{"compound": "gaseous SiMe(NMe2)3", "system": "name: tris(dimethylamino)(methyl)silane", "method": "binary-encounter-Bethe (BEB) theory on Hartree-Fock orbitals with an ωB97M-V threshold", "remark": "not checked against measurements", "total electron-impact ionization cross section at 8 eV [Å²]": 0.00538, "total electron-impact ionization cross section at 10 eV [Å²]": 0.508, "total electron-impact ionization cross section at 12 eV [Å²]": 1.39, "total electron-impact ionization cross section at 15 eV [Å²]": 3.40, "total electron-impact ionization cross section at 20 eV [Å²]": 9.42, "total electron-impact ionization cross section at 30 eV [Å²]": 18.8}
{"compound": "gaseous Fe(CO)3(PH3)", "system": "name: tricarbonyl(phosphine)iron", "method": "binary-encounter-Bethe (BEB) theory on Hartree-Fock orbitals with an ωB97M-V threshold", "remark": "not checked against measurements; Hartree-Fock's electronic state may differ from DFT's; a ground state's spin is unsure", "total electron-impact ionization cross section at 8 eV [Å²]": 0.0806, "total electron-impact ionization cross section at 10 eV [Å²]": 0.282, "total electron-impact ionization cross section at 12 eV [Å²]": 0.609, "total electron-impact ionization cross section at 15 eV [Å²]": 1.33, "total electron-impact ionization cross section at 20 eV [Å²]": 3.67, "total electron-impact ionization cross section at 30 eV [Å²]": 8.36}